Calculations on Ag₅PtSc₆ (space group Immm) with DFT (r2SCAN) yield a plasma frequency of 4.09 eV, a rms Fermi velocity of 4.37 ×10⁵ m/s, a resistivity times mean free path of 13.5 ×10⁻¹⁶ Ω m², a lowest plasma frequency of 3.53 eV, a highest plasma frequency of 4.64 eV and a resistivity times mean free path along best axis of 10.8 ×10⁻¹⁶ Ω m².
With DFT (r2SCAN), we obtain for Sn₅Ga₂Ca₄ (space group P2/m) a plasma frequency of 3.31 eV, a rms Fermi velocity of 6.63 ×10⁵ m/s, a resistivity times mean free path of 31.2 ×10⁻¹⁶ Ω m², a lowest plasma frequency of 3.01 eV, a highest plasma frequency of 3.64 eV and a resistivity times mean free path along best axis of 27.9 ×10⁻¹⁶ Ω m².
With DFT (r2SCAN), we obtain for In₄ScCaO₈ (space group R3m) a plasma frequency of 2.30 eV, a rms Fermi velocity of 4.76 ×10⁵ m/s, a resistivity times mean free path of 45.8 ×10⁻¹⁶ Ω m², a lowest plasma frequency of 2.28 eV, a highest plasma frequency of 2.31 eV and a resistivity times mean free path along best axis of 45.4 ×10⁻¹⁶ Ω m².
Calculations on Ir₂MgSr₃O₉ (space group P3̄m1) with DFT (r2SCAN) yield a plasma frequency of 1.91 eV, a rms Fermi velocity of 3.35 ×10⁵ m/s, a resistivity times mean free path of 45.4 ×10⁻¹⁶ Ω m², a lowest plasma frequency of 0.15 eV, a highest plasma frequency of 2.34 eV and a resistivity times mean free path along best axis of 30.3 ×10⁻¹⁶ Ω m².
Calculations on Bi₅Au₂Sr₅ (space group C2/m) with r2SCAN+rVV10 yield a plasma frequency of 2.19 eV, a rms Fermi velocity of 4.04 ×10⁵ m/s, a resistivity times mean free path of 45.5 ×10⁻¹⁶ Ω m², a lowest plasma frequency of 1.32 eV, a highest plasma frequency of 3.20 eV and a resistivity times mean free path along best axis of 21.5 ×10⁻¹⁶ Ω m².
With DFT (r2SCAN), we obtain for InAuPt₂ (space group I4/mmm) a plasma frequency of 6.61 eV, a rms Fermi velocity of 10.1 ×10⁵ m/s, a resistivity times mean free path of 12.0 ×10⁻¹⁶ Ω m², a lowest plasma frequency of 5.66 eV, a highest plasma frequency of 8.19 eV and a resistivity times mean free path along best axis of 8.04 ×10⁻¹⁶ Ω m².
With DFT (r2SCAN), we obtain for Ni₂FeLa (space group P6₃/mmc) a plasma frequency of 2.48 eV, a rms Fermi velocity of 2.39 ×10⁵ m/s, a resistivity times mean free path of 21.1 ×10⁻¹⁶ Ω m², a lowest plasma frequency of 1.22 eV, a highest plasma frequency of 2.91 eV and a resistivity times mean free path along best axis of 15.7 ×10⁻¹⁶ Ω m².
With DFT (r2SCAN), we obtain for PdMg₃La (space group P2₁/m) a plasma frequency of 3.28 eV, a rms Fermi velocity of 4.66 ×10⁵ m/s, a resistivity times mean free path of 22.9 ×10⁻¹⁶ Ω m², a lowest plasma frequency of 2.91 eV, a highest plasma frequency of 3.67 eV and a resistivity times mean free path along best axis of 19.4 ×10⁻¹⁶ Ω m².
With DFT (r2SCAN), we obtain for ZnLaSi₂ (space group I4₁/amd) a plasma frequency of 3.39 eV, a rms Fermi velocity of 5.42 ×10⁵ m/s, a resistivity times mean free path of 24.9 ×10⁻¹⁶ Ω m², a lowest plasma frequency of 2.56 eV, a highest plasma frequency of 3.74 eV and a resistivity times mean free path along best axis of 21.1 ×10⁻¹⁶ Ω m².
Calculations on Al₁₀Ir₂La (space group Cmcm) with DFT (r2SCAN) yield a plasma frequency of 2.57 eV, a rms Fermi velocity of 3.58 ×10⁵ m/s, a resistivity times mean free path of 29.8 ×10⁻¹⁶ Ω m², a lowest plasma frequency of 2.38 eV, a highest plasma frequency of 2.84 eV and a resistivity times mean free path along best axis of 22.9 ×10⁻¹⁶ Ω m².
Calculations on AlMn₅ (space group Cmmm) with DFT (r2SCAN) yield a plasma frequency of 3.70 eV, a rms Fermi velocity of 3.42 ×10⁵ m/s, a resistivity times mean free path of 13.3 ×10⁻¹⁶ Ω m², a lowest plasma frequency of 3.48 eV, a highest plasma frequency of 3.83 eV and a resistivity times mean free path along best axis of 12.4 ×10⁻¹⁶ Ω m².
Calculations on Mg2Rh6N (space group Fm-3m) with DFT (r2SCAN) yield a plasma frequency of 4.70 eV, a rms Fermi velocity of 4.08 ×10⁵ m/s and a resistivity times mean free path of 9.50 ×10⁻¹⁶ Ω m².
With r2SCAN+rVV10, we obtain for Bi₄In₄Ba₃ (space group Immm) a plasma frequency of 2.83 eV, a rms Fermi velocity of 6.56 ×10⁵ m/s, a resistivity times mean free path of 43.5 ×10⁻¹⁶ Ω m², a lowest plasma frequency of 2.00 eV, a highest plasma frequency of 3.28 eV and a resistivity times mean free path along best axis of 32.6 ×10⁻¹⁶ Ω m².
Calculations on Sn₃GaSr₂ (space group Pmm2) with DFT (r2SCAN) yield a plasma frequency of 4.55 eV, a rms Fermi velocity of 8.21 ×10⁵ m/s, a resistivity times mean free path of 20.5 ×10⁻¹⁶ Ω m², a lowest plasma frequency of 3.38 eV, a highest plasma frequency of 5.96 eV and a resistivity times mean free path along best axis of 13.5 ×10⁻¹⁶ Ω m².
With DFT (r2SCAN), we obtain for In₆Ag₅ (space group C2/m) a plasma frequency of 6.39 eV, a rms Fermi velocity of 9.99 ×10⁵ m/s, a resistivity times mean free path of 12.8 ×10⁻¹⁶ Ω m², a lowest plasma frequency of 5.94 eV, a highest plasma frequency of 6.76 eV and a resistivity times mean free path along best axis of 11.9 ×10⁻¹⁶ Ω m².
Calculations on Sc4FeRh5 (space group P4/mmm) with DFT (r2SCAN) yield a plasma frequency of 2.45 eV, a rms Fermi velocity of 3.38 ×10⁵ m/s, a resistivity times mean free path of 33.1 ×10⁻¹⁶ Ω m², a lowest plasma frequency of 2.01 eV, a highest plasma frequency of 2.64 eV and a resistivity times mean free path along best axis of 27.8 ×10⁻¹⁶ Ω m².
With DFT (r2SCAN), we obtain for Hf₂B₃ (space group Cmcm) a plasma frequency of 4.30 eV, a rms Fermi velocity of 6.02 ×10⁵ m/s, a resistivity times mean free path of 16.9 ×10⁻¹⁶ Ω m², a lowest plasma frequency of 3.80 eV, a highest plasma frequency of 5.11 eV and a resistivity times mean free path along best axis of 11.7 ×10⁻¹⁶ Ω m².
With DFT (r2SCAN), we obtain for Al₂Au₅Cu₂ (space group P1) a plasma frequency of 5.34 eV, a rms Fermi velocity of 8.07 ×10⁵ m/s, a resistivity times mean free path of 14.8 ×10⁻¹⁶ Ω m², a lowest plasma frequency of 4.85 eV, a highest plasma frequency of 5.80 eV and a resistivity times mean free path along best axis of 12.9 ×10⁻¹⁶ Ω m².
With DFT (r2SCAN), we obtain for Pt₃RhNb₄ (space group P4/mmm) a plasma frequency of 6.05 eV, a rms Fermi velocity of 5.82 ×10⁵ m/s, a resistivity times mean free path of 8.35 ×10⁻¹⁶ Ω m², a lowest plasma frequency of 4.54 eV, a highest plasma frequency of 6.68 eV and a resistivity times mean free path along best axis of 6.96 ×10⁻¹⁶ Ω m².
With DFT (r2SCAN), we obtain for ZnTa₂C (space group P6₃/mmc) a plasma frequency of 2.77 eV, a rms Fermi velocity of 4.15 ×10⁵ m/s, a resistivity times mean free path of 29.7 ×10⁻¹⁶ Ω m², a lowest plasma frequency of 2.68 eV, a highest plasma frequency of 2.94 eV and a resistivity times mean free path along best axis of 28.6 ×10⁻¹⁶ Ω m².
Calculations on Bi₂Ba₃Sb₄ (space group C2/m) with r2SCAN+rVV10 yield a plasma frequency of 2.53 eV, a rms Fermi velocity of 7.26 ×10⁵ m/s, a resistivity times mean free path of 59.5 ×10⁻¹⁶ Ω m², a lowest plasma frequency of 1.17 eV, a highest plasma frequency of 3.03 eV and a resistivity times mean free path along best axis of 42.0 ×10⁻¹⁶ Ω m².
Calculations on ZnRu₆Si₅ (space group Immm) with DFT (r2SCAN) yield a plasma frequency of 5.86 eV, a rms Fermi velocity of 8.85 ×10⁵ m/s, a resistivity times mean free path of 13.2 ×10⁻¹⁶ Ω m², a lowest plasma frequency of 5.41 eV, a highest plasma frequency of 6.15 eV and a resistivity times mean free path along best axis of 12.1 ×10⁻¹⁶ Ω m².
Calculations on Hf10Sn7 (space group P-31m) with DFT (r2SCAN) yield a plasma frequency of 2.35 eV, a rms Fermi velocity of 3.00 ×10⁵ m/s, a resistivity times mean free path of 28.7 ×10⁻¹⁶ Ω m², a lowest plasma frequency of 1.80 eV, a highest plasma frequency of 3.18 eV and a resistivity times mean free path along best axis of 17.0 ×10⁻¹⁶ Ω m².
With DFT (r2SCAN), we obtain for Rh₂Ge₃ (space group C2/m) a plasma frequency of 3.73 eV, a rms Fermi velocity of 5.02 ×10⁵ m/s, a resistivity times mean free path of 18.9 ×10⁻¹⁶ Ω m², a lowest plasma frequency of 2.88 eV, a highest plasma frequency of 4.18 eV and a resistivity times mean free path along best axis of 14.5 ×10⁻¹⁶ Ω m².